Computed values

P2 Rb1 S7 Sc1 (C2, no. 5); r2SCAN+rVV10; m_e* 0.85 m₀
Na2Yb2B2TeO10 (P21/c); r2SCAN; m_e* 42.00 m₀
manganochromite (MnCr₂O₄); r2SCAN+U; m_e* 1.00 m₀
B2 Er2 Na2 O7 (P2₁/c, no. 14); r2SCAN; m_e* 0.58 m₀
TlAu(IO3)4 (C2); r2SCAN; m_e* 5.80 m₀
xanthiosite (Ni3(AsO4)2) (P21/c); r2SCAN+U; m_e* 0.40 m₀
Br3 La3 N2 (Cmcm, no. 63); r2SCAN+rVV10; m_e* 1.20 m₀
C14H12CdO7 (Ima2); r2SCAN+rVV10; m_e* 7.70 m₀
Br6 K1 U1 (Cc, no. 9); r2SCAN+rVV10; m_e* 8.80 m₀
Sn2GeS4 (P21/m); r2SCAN+rVV10; m_e* 0.38 m₀
Cr1 O7 P2 (P2₁/c, no. 14); r2SCAN+U; m_e* 6.80 m₀
Cl8 Mn1 Rb1 Sn2 (P1̄, no. 2); r2SCAN+U+rVV10; m_e* 1.80 m₀
F5 Mo1 (C2/m, no. 12); r2SCAN+U+rVV10; m_e* 20.00 m₀
Cs4TlI5 (I4); r2SCAN+rVV10; m_e* 0.63 m₀
H2 I1 Li1 (Cmcm, no. 63); r2SCAN+rVV10; m_e* 0.58 m₀
Cr1 Mn5 O24 P6 (P1, no. 1); r2SCAN+U; m_e* 1.20 m₀